With rev-vdW-DF2, we obtain for VSn3Se8 [P-3m1] (-0.75% biaxial strain in the (0001) plane) a total magnetic moment per atom of 0.10 μB/atom.
Calculations on Mn2PtNi6 [C2/m] with LDA (VWN) yield a total magnetic moment per atom of 1.04 μB/atom.
With r2SCAN+rVV10, we obtain for CoCu3 [P4/nmm] a total magnetic moment per atom of 0.43 μB/atom.
With optB88-vdW, we obtain for Co2Ni3Al3 [Amm2] (at 10 GPa) a total magnetic moment per atom of 0.11 μB/atom.
Calculations on VCrB4 [Pmma] with rVV10+SOC yield a total magnetic moment per atom of 0.20 μB/atom.
With PBEsol+SOC, we obtain for WCo4Pt [F-43m] a total magnetic moment per atom of 0.42 μB/atom.
Calculations on FeIr3 [Pm-3m] (+2.25% biaxial strain in the (111) plane) with r2SCAN yield a total magnetic moment per atom of 0.00 μB/atom.
With r2SCAN, we obtain for GaCoF6 [R-3] (+1.5% uniaxial strain along [0001], other dimensions held) a total magnetic moment per atom of 0.50 μB/atom.